Computed values

Q: What does r²SCAN+U give for the neutral Mo vacancy in ordered YW$_{0.5}$Mo$_{0.5}$O$_3$ (space group P2$_1$/c) (Mo-rich conditions)?
A: The energy of formation is 0.41 eV.

Task: estimate the r²SCAN+rVV10 result for the In$_5$NaSe$_{10}$Tl$_4$(1 0 0) surface (space group I4/m).
Answer: γ$_{surf}$ 0.33 J m⁻²

Task: estimate the DFT-r2SCAN result for D019 Fe3Ga (space group P63/mmc).
Answer: crystallographic density D$_x$ 8.07 g cm⁻³, energy relative to competing phases 38 meV per atom, cohesive energy of the solid 4.30 eV/atom and electronic DOS g(E$_F$) 0.49 per eV per atom

Task: estimate the r²SCANh result for Li2Ta4O11 (space group R-3c).
Answer: calculated band gap 4.83 eV

Task: estimate the DFT-r2SCAN result for a neutral Fe vacancy in FePt2 (space group I4/mmm).
Answer: M$_{tot}$(with vacancy) − M$_{tot}$(pristine) -3.21 μB

Q: What does r²SCAN+rVV10 give for the (01-12) surface of CsZrTe2 (space group R-3m)?
A: The γ$_{surf}$ is 0.43 J m⁻².

Q: What does DFT-r2SCAN give for Nb$_2$O$_6$Rh (space group P4$_2$/mnm)?
A: The net magnetic moment μ is 0.00 μB per atom.

Task: estimate the DFT-r2SCAN result for Sc8Hf7WN16 (space group R-3m).
Answer: crystallographic density D$_x$ 9.23 g cm⁻³, energy relative to competing phases 37 meV per atom, cohesive energy of the solid 7.04 eV/atom and electronic DOS g(E$_F$) 0.18 per eV per atom

Q: What does DFT-r2SCAN give for Cu$_2$NaO$_{12}$Ta$_4$ (space group Immm)?
A: The energy relative to competing phases is 36 meV per atom and the electronic DOS g(E$_F$) is 0.26 per eV per atom.

Q: What does DFT-r2SCAN give for Al$_{12}$Ti (space group Cmmm)?
A: The net magnetic moment μ is 0.00 μB per atom.

Task: estimate the DFT-r2SCAN result for the (10-11) surface of Ca3Ge2S2 (space group R-3m).
Answer: γ$_{surf}$ 0.78 J m⁻²

Task: estimate the DFT-r2SCAN result for the Ca$_3$NSb(11$\bar{2}$3) surface (space group P6$_3$/mmc) (remark: may be polar).
Answer: γ$_{surf}$ 1.09 J m⁻²